Simulation summary

Task: estimate the RPBE on r2SCAN+rVV10 geometries result for a ferroelectric o-phase (Pca21) Hf0.5Zr0.5O2 (001) layer between two grounded W (110) contacts (8 cation planes thick, ordered alloy, bcc W strained to fit the film, abrupt single-domain model, polarization counted from cubic fluorite, with Sr in place of all the outermost cations and 1 O removed for each outermost cation at its top interface) (remark: not checked against measurements; such voltages were far off in lab checks, mostly with the wrong sign).
Answer: built-in potential at zero displacement field (top minus bottom electron barrier) -0.12 V